Calculated properties

HISS gives a near-interfacial As-centered dangling bond in Al2O3-on-In0.5Ga0.5As(110) (back-bond atoms: 2 Ga, 1 In) (1.1 Å into the In0.5Ga0.5As from interface 2, the lower (110) face of In0.5Ga0.5As against Al2O3, total charge 0, reaction: As-H → bare As + H on a nearby anion) (remark: one path at one site in one model; an end point may not be fully relaxed; the path dips below its start; not checked against measurements) a ΔE_rxn of 0.01 eV.
RPBE predicts that an O vacancy near the interface of SiO2 on the polar faces of Al0.25Ga0.75N (1.1 Å into the amorphous SiO2 from interface 2, the N face, (000-1), of Al0.25Ga0.75N against SiO2, total charge 0, reaction: Si-Si + H2O → Si-OH + H-Si) (remark: one path at one site in one model; the bonds that change differ from those named; an end point may not be fully relaxed; the path dips below its end; the reactants have a lower arrangement; not checked against measurements) has a ΔE_rxn of 0.33 eV.